r²SCAN+D4 run on Pr7O8Te2 (space group I4mm) finished: bulk modulus = 48 GPa
DFT (r2SCAN) run on NiZn5As4 (space group P-42m) finished: bulk modulus = 69 GPa